DFT results

When GaAs (space group F-43m) (tensile axis [111], superimposed isotropic tension held at 2 GPa, remaining stresses relaxed, with the hydrostatically expanded crystal as the stress and strain reference) is calculated with DFT (r2SCAN), the lateral strain normal to both the tensile axis and [1-10] at 1% elongation is -0.1 %, the lateral strain normal to both the tensile axis and [1-10] at 2.5% elongation is -0.3 %, the lateral strain normal to both the tensile axis and [1-10] at 5% elongation is -0.6 %, the lateral strain normal to both the tensile axis and [1-10] at 7.5% elongation is -0.8 %, the lateral strain normal to both the tensile axis and [1-10] at 10% elongation is -0.9 % and the lateral strain normal to both the tensile axis and [1-10] at 12.5% elongation is -1.0 %.

We ran hybrid DFT (HSE06) on a cadmium interstitial (Cd_{i}) in Si (charge +1, spin 1/2, about Td symmetry, nucleus: Si with 4 Si at 2.35 to 2.36 Å, 4.55 Å from the atom with the most spin, mean of 12 alike) (remark: this charge is never the stable one; probably depends on the cell's size; the isotropic part lacks core polarization) and found that its isotropic HFCC of ²⁹Si is -2.06 MHz and its ²⁹Si anisotropic HFCC A_aniso (A∥ = A_iso + 2A_aniso) is -0.83 MHz.

We ran scalar-relativistic r2SCAN on a free pair of neutral cobalt and molybdenum atoms (pair energy minus the sum of the isolated-atom energies, lowest state found) (remark: not checked against measurements) and found that its pair potential V(r) at r = 0.25 Å is 11469.2 eV, its pair potential V(r) at r = 0.3 Å is 7394.5 eV, its pair potential V(r) at r = 0.35 Å is 4946.2 eV, its pair potential V(r) at r = 0.4 Å is 3445.3 eV, its pair potential V(r) at r = 0.45 Å is 2455.9 eV and its pair potential V(r) at r = 0.5 Å is 1794.4 eV.

When a Cl atom (bonded to Ta; Cl-Ta 2.28 Å; one of 2 alike) of intact adsorbed TaCl5 on Ir(111)-(2×2) with 0.25 ML of O in fcc sites (areal coverage of 0.98 per square nanometer) is calculated with r2SCAN ΔSCF on r2SCAN+rVV10 geometries (remark: its lab check passed, but had no case like this; at best metastable, as a reacted form is lower; a bond of the surface opens), the Cl 2p3/2 core-electron binding energy (CEBE) from E_F on a scale anchored to one measured line is 198.18 eV.

When an oxygen-site vacancy (V_{O}) in bixbyite In2O3 (M_tot = 0 μ_B at q = +2, M_tot = 1 μ_B at q = +1) is calculated with HISS (remark: the host also self-traps holes; such barriers missed their lab check, and real ones can be far lower), the classical barrier for hole capture at charge state +1 (configuration-coordinate diagram) is 1.57 eV.

When atomic Al adlayer on Mo(111) (periodic surface cell of 1.2 square nanometres) is calculated with optB88-vdW//rev-vdW-DF2 (remark: not checked against measurements), the mean formation energy per adsorbate under Al-rich conditions (μ_Al of the bulk solid) at 0.8 nm⁻² is -1.38 eV, the mean formation energy per adsorbate under Al-rich conditions (μ_Al of the bulk solid) at 5.8 nm⁻² is -1.41 eV, the mean formation energy per adsorbate under Al-rich conditions (μ_Al of the bulk solid) at 6.7 nm⁻² is -1.35 eV, the mean formation energy per adsorbate under Al-rich conditions (μ_Al of the bulk solid) at 8.3 nm⁻² is -1.24 eV, the mean formation energy per adsorbate under Al-rich conditions (μ_Al of the bulk solid) at 11.6 nm⁻² is -1.04 eV and the mean formation energy per adsorbate under Al-rich conditions (μ_Al of the bulk solid) at 14.1 nm⁻² is -0.95 eV.

When the appearance of I⁺ from gaseous NbI5 under electron impact (co-products: NbI4 + 2 e⁻) is calculated with B2GP-PLYP-D3(BJ)//ωB97X-D3(BJ) (remark: not checked against measurements; includes a large, rough spin-orbit shift), the reaction threshold energy from thermochemistry at 0 K is 12.01 eV.

When an O atom (bonded to 2 Si at 1.61 to 1.62 Å with an angle of 122°; 5.9 Å into the amorphous SiO2 from the interface) in a stack of a-SiO2/a-InGaZnO4 stack (model 2) is calculated with PBEsol ΔSCF on HSE06 geometries (remark: atoms' shifts narrowly missed their lab check; one small model of the interface; includes this model's interface dipole), the ΔE_B(O 1s) referenced to the average line position inside the a-InGaZnO4 layer is 1.58 eV, the initial-state contribution to the O 1s core-level shift relative to the mean line inside the amorphous InGaZnO4 is -0.31 eV and the O 1s binding-energy shift due to final-state effects (reference: average line inside the amorphous InGaZnO4 film) is 1.89 eV.

We ran LAK on r2SCAN geometries on an O atom (bonded to 1 Ga and 3 Zn; 3.91 Å from the defect) at an O vacancy (charge +2; the missing O was bonded to 2 In and 2 Zn; nearest metals Zn at 2.1 Å, In at 2.3 Å, In at 2.4 Å, Zn at 2.6 Å and Ga at 3.2 Å) in amorphous InGaZnO4 (remark: such values missed their lab check; a learned potential made the glass) and found that its ¹⁷O quadrupolar coupling constant C_Q is -2.98 MHz.

When interstitial H in amorphous In-Ga-Zn oxide (In:Ga:Zn = 2:1:1) (mean over O sites bonded to 1 In + 2 Ga + 1 Zn) is calculated with DFT (r2SCAN) (remark: a learned potential made the glass; not checked against measurements), the relative site energy versus the average O site (q = +1) is 0.30 eV.

We ran PBE0-D3(BJ)//ωB97X-D3(BJ) on the gas-phase dissociative electron attachment e⁻ + NiCl2(PH3) → NiCl2⁻ + PH3 (remark: not checked against measurements) and found that its reaction threshold energy from thermochemistry at 0 K is -1.97 eV.

When gaseous WO2F2 (name: difluorodioxotungsten) is calculated with ωB97X-D3(BJ), the Hirshfeld partial charge on tungsten is 1.00 e, the Hirshfeld atomic charge of each O is -0.32 e and the Hirshfeld atomic charge of each F is -0.18 e.

When the 180° domain wall on (100) in tetragonal PbTiO3 (at -2% biaxial strain across the polar axis) is calculated with HSE06 on r2SCAN+rVV10 geometries (remark: not checked against measurements; may not be converged with the cell's length), the domain-wall motion barrier per unit wall area is 461.7 mJ/m².

When hafnium replacing germanium (Hf_{Ge}) in α-quartz GeO2 (space group P3121) is calculated with hybrid DFT (HSE06) (remark: this charge state isn't settled), the r_min(Hf–O), charge state q = +4 is 1.87 Å, the Hf off-site displacement, q = +4 is 2.15 Å, the r_min(Hf–O), charge state q = 0 is 1.94 Å and the Hf off-site displacement, q = 0 is 0.13 Å.

We ran LAK on r2SCAN geometries on an O atom (neighbours Ga at 1.83 Å (which has 4 O), Ga at 1.86 Å (3 O), In at 2.21 Å (6 O); 2.3 Å from the defect) at an O vacancy (charge 0; the missing O was bonded to 3 Ga; nearest metals Ga at 1.6 Å, Ga at 1.7 Å, Ga at 2.4 Å, Ga at 2.8 Å and Ga at 3.2 Å) in amorphous In-Ga-Zn oxide (In:Ga:Zn = 1:4:1) (remark: such values missed their lab check; a learned potential made the glass) and found that its ¹⁷O quadrupolar coupling constant C_Q is 6.75 MHz and its quadrupolar asymmetry is 0.30.

We ran r2SCAN+rVV10 on polar orthorhombic (Pca21) ZrO2 with Ti on 6.25% of the cation sites ((001) thin film under -3% biaxial strain, one quasirandom Zr30Ti2O64 supercell) and found that its ρ is 6.203 g/cm^3 and its effective IR-active phonon frequency is 325 cm⁻¹.

We ran transition-state theory on optB88-vdW//r2SCAN+rVV10 on the reaction [C4H10O3P]H* + Mo(NtBu)2(NMe2)2 → [C4H10O3P]Mo(NtBu)2(NMe2)* + HNMe2 (Mo(NtBu)2(NMe2)2 = bis(tert-butylimido)bis(dimethylamido)molybdenum) at a full inhibitor layer of butylphosphonic acid (bound by BuPO3H2 → PC4H10O3* + ½ H2; 5.4 per nm²), less one molecule per cell, on bare W(110) (1.48 nm² cell, gas at 10 Pa) (remark: not checked against measurements; a product has no bond to the surface, and might desorb; from a constrained structure, not a true saddle; other bonds change too; the reference layer relaxed to a lower form; the top may be a constrained point on the way into the layer; with estimated vibrations) and found that its log10(r_net / s⁻¹) per site at 150 °C, competing reactions neglected is -4.1, its log10(r_net / s⁻¹) per site at 250 °C, competing reactions neglected is -4.6 and its log10(r_net / s⁻¹) per site at 350 °C, competing reactions neglected is -4.9.

When the reaction S(surface) + 1/2 O2(g) → O(surface) + 1/2 S2(g) on monolayer MoS2, after replacing 8.6 S per nm² by O (1.40 nm² cell) is calculated with HSE06//r2SCAN+rVV10 (remark: not checked against measurements), the avg. reaction energy, zero to current coverage is -0.07 eV.

When K on Si's site in GeSi3 (space group P-4m2) (an ordered alloy, on the 2g site with 2 Si + 2 Ge neighbours at a mean 2.38 Å, in the growth that favours it most, with chemical potentials relative to the elements of -0.58 eV for K and 0 eV for Si) is calculated with r2SCAN with HSE06 band edges (remark: not converged with the cell's size; not checked against measurements), the formation energy E_f of the defect with charge +1 for a Fermi level at the top of the valence band is 4.46 eV, the formation energy E_f of the defect with charge 0 for a Fermi level at the top of the valence band is 4.73 eV, the formation energy E_f of the defect with charge -1 for a Fermi level at the top of the valence band is 5.74 eV, the formation energy E_f of the defect with charge -2 for a Fermi level at the top of the valence band is 6.61 eV and the defect formation energy at mid-gap is 4.73 eV.

When the gas-phase reaction TeHEt → TeH2 + C2H4 is calculated with ωB97M-V//PBE0-D3(BJ) (remark: not checked against measurements; spin-contaminated), the H_TS − H_reactants at 298 K, single step is 214.5 kJ mol⁻¹, the one-step activation free energy at 298 K and 1 bar is 207 kJ mol⁻¹, the one-step activation free energy at 500 K and 1 bar is 203 kJ mol⁻¹ and the one-step activation free energy at 700 K and 1 bar is 199 kJ mol⁻¹.

When the reaction Ti(NH3)Cl3* → TiCl3* + NH3* on N/Ti-terminated TiN(100) is calculated with harmonic transition-state theory on r2SCAN+rVV10//rev-vdW-DF2 (remark: the same calculation in rev-vdW-DF2 missed its lab check on barriers), the decadic logarithm of the forward rate coefficient in s⁻¹ at 200 °C is 6.7, the decadic logarithm of the forward rate coefficient in s⁻¹ at 300 °C is 8.0 and the decadic logarithm of the forward rate coefficient in s⁻¹ at 400 °C is 9.0.

We ran ωB97X-D3(BJ) on the product complex of the gas-phase reaction Zr(N(CH3)2)4 + SiH(NH2)3 → ZrH(N(CH3)2)3 + Si(NH2)3(N(CH3)2) (singlet; second reactant: a molecular model of a hydride on nitride; surface modeled: silicon nitride) and found that its d(Zr–N) for the bond broken by the reaction is 2.37 Å, its Zr-N Mayer bond order (bond broken by the reaction) is 0.35, its d(Si–H) for the bond broken by the reaction is 1.72 Å, its Si-H Mayer bond order (bond broken by the reaction) is 0.49, its r(Zr–H) for the bond made in the reaction is 2.03 Å and its Zr-H Mayer bond order (bond formed by the reaction) is 0.38.

We ran rev-vdW-DF2 on CH3CH(CH3)NCCH2(ads) on CoSi2(111) with Si termination and found that its ΔZPE_ads is 0.08 eV, its Bader charge on the adsorbate (net) is -1.14 e, its work function change upon adsorption at one adsorbate per 1.12 nm² is -0.96 eV and its upper end of the adsorbate's harmonic vibrational spectrum is 3026 cm⁻¹.

We ran ωB97M-V//ωB97X-D3(BJ) on gaseous InMe(NC4H8) (name: methyl(pyrrolidino)indium) (remark: not checked against measurements) and found that its EA_adiab is 1.65 eV.

When a surface Al atom (bonded to 3 O, and to N of the adsorbate; 0.4 Å above the adsorbate-free surface's top heavy atom) beside intact adsorbed SiH2(NEt2)2 on pristine α-Al2O3(0001) (areal coverage of 0.73 per square nanometer) is calculated with r2SCAN ΔSCF on r2SCAN+rVV10 geometries (remark: its lab check passed, but had no case like this; partly dissociated, with a bond stretched by over 18%), the Al 2p3/2 binding energy shift relative to the substrate peak is -0.35 eV, the Al 2p3/2 XPS shift due to initial-state effects, measured from the substrate's own peak is -0.54 eV and the final-state contribution to the Al 2p3/2 core-level shift relative to the substrate peak is 0.19 eV.

We ran transition-state theory on CCSD(T)//PBE0-D3(BJ) on the gas-phase reaction TeH(iBu) → Te + isobutane (remark: not checked against measurements; the products need a change of spin) and found that its log10 of the first-order rate coefficient at the high-pressure limit, in s⁻¹, at 200 °C is -4.8, its log10 of the first-order rate coefficient at the high-pressure limit, in s⁻¹, at 300 °C is -1.7 and its log10 of the first-order rate coefficient at the high-pressure limit, in s⁻¹, at 400 °C is 0.5.

We ran r2SCAN+rVV10 on the reaction Si-C + HF → Si-F + H-C of one molecule with one Si-C bond in hydrogenated amorphous silicon carbonitride (a-SiCN:H, 21 at.% H, Si46N32C26H28 cell) (at one 1.88 Å bond picked as typical, with the attacked Si bonded to 4 C, and the leaving C to 1 H and 3 Si at angles of 92°, 113° and 137° to the bond, at the transition state) (remark: the glass is a bond-switching model; the highest of 2 saddles) and found that its imaginary frequency ν‡ with the rest of the glass network frozen is 148 cm⁻¹, its leaving-group distance d(Si–C_lg) at the attacked Si is 2.05 Å, its Si···F separation of the attacked centre and the guest molecule's F is 2.17 Å, its distance between the attacking molecule's fluorine and the transferring hydrogen is 1.47 Å and its C(leaving)–H(transferred) distance is 1.17 Å.

We ran r2SCAN-D4//ωB97X-D3(BJ) on the gas-phase dissociative ionization e⁻ + AlH2(vinyl) → AlH(vinyl) + H⁺ + 2 e⁻ (remark: not checked against measurements) and found that its reaction threshold energy from thermochemistry at 0 K is 17.05 eV.

When wurtzite-type GaN with gadolinium substituted on 16.7% of the cation sites ((0001)-oriented film at +2% epitaxial strain, biaxial, one Ga40Gd8N48 special quasirandom structure, uniform switching through the hexagonal layered (h-BN-type) phase) is calculated with DFT-PBEsol (remark: not checked against measurements), the ΔE_sw (switching barrier) is 350.7 meV per formula unit and the E_reversed − E_initial (dopants fixed in place) is 1.8 meV per formula unit.

When P in place of one Al atom 5.5 Å below the Al-terminated γ-TiAl(110) surface (indices of the four-atom cell) is calculated with RPBE on rescaled rev-vdW-DF2 geometries (remark: the same calculation in rev-vdW-DF2 missed its lab check on pure metals), the ΔE_sub (P from PH3(g) − 3/2 H2(g), Al to Al(s)) is -0.17 eV.

We ran transition-state theory on ωB97M-V//r2SCAN+rVV10 on the reaction N-H* + SiMe2(C2H4CF3)(NMe2) → N-SiMe2(C2H4CF3)* + HNMe2 (SiMe2(C2H4CF3)(NMe2) = (dimethylamino)dimethyl(3,3,3-trifluoropropyl)silane) on amorphous Si3N4 with 4.3 NH2 and 4.3 NH per nm² (1.16 nm² cell, gas at 10 Pa) (remark: r2SCAN+rVV10 missed its lab check on sticking probabilities; its edge-sharing tetrahedra may be unusually reactive; one patch of a glass that a learned potential made; the slab has a lower form) and found that its log10(r_net / s⁻¹) per site at 150 °C, competing reactions neglected is -10.1, its log10(r_net / s⁻¹) per site at 250 °C, competing reactions neglected is -8.9, its log10(r_net / s⁻¹) per site at 350 °C, competing reactions neglected is -8.1 and its log10(r_net / s⁻¹) per site at 450 °C, competing reactions neglected is -7.5.

We ran RPBE on Ge diffusion along the Σ5 (310)[001] symmetric tilt grain boundary in fcc Au (remark: the same calculation in r2SCAN missed its lab check) and found that its E_a along [1-30], with any defect formation energy included is 0.51 eV.